Calculated properties

[HISS] a Ge vacancy near the interface of SiO2 on Si0.75Ge0.25(001) strained to Si, 6.3 Å into the Si0.75Ge0.25 from interface 1, at a site bonded to 1 Ge + 3 Si (remark: one site in one model; a nearby site is lower; a lower state of another sort isn't counted; not converged with the cell's size; the same calculation in HSE06 missed its lab check): transition level above valence band of Si0.75Ge0.25 (-1/-2) = 1.14 eV
[HISS] oxygen vacancy near the interface between a HfO2/SiO2 stack and Si0.75Ge0.25(001) strained to the silicon lattice, 2.2 Å into the amorphous SiO2 from interface 1, the upper (001) face of Si0.75Ge0.25 against SiO2, at a site bonded to 2 Si (remark: one site in one model; one charge is only metastable; not converged with the cell's size; the same calculation in HSE06 missed its lab check): transition level above valence band of Si0.75Ge0.25 (+2/+1) = -1.01 eV, transition level above valence band of Si0.75Ge0.25 (+1/0) = -1.07 eV